First-principles data

compound & symmetry & functional & result \\
\hline
cubic CGa2NSc6 & No. 225 & r2SCAN meta-GGA & bulk modulus B 113 GPa \\
orthorhombic Bi2Ga2In5 & No. 64 & r2SCAN+rVV10 & modulus of the bismuth nuclear quadrupole coupling e²Qq/h 44.7 MHz; highest nuclear quadrupole resonance frequency of bismuth 7.24 MHz \\